NH2 on a (2×1)-O overlayer at threefold hollows on Mo(110), θ_O = 1/2 ML, 0.89 intact molecules per nm² by rev-vdW-DF2 (remark: not checked against measurements) → electronic adsorption energy ΔE_ads, exothermic negative -3.56 eV
a-SiCN:H (39 at.% H, Si36N22C28H54), reaction Si-H + NH3 → Si-NH2 + H2 of one molecule with one Si-H bond, at one 1.49 Å bond picked for a low product, with the attacked Si bonded to 1 H, 2 N and 1 C, and the leaving H to 1 Si, in the product by r2SCAN+rVV10 (remark: the glass is a bond-switching model) → QTAIM charge of the attacked Si center 3.02 e, Bader charge q of the N from the incoming molecule -1.63 e